{"formula": "VTi2NbO8", "sg": "Cmm2, no. 35", "xc": "r2SCAN", "E_f [eV atom⁻¹]": -3.09}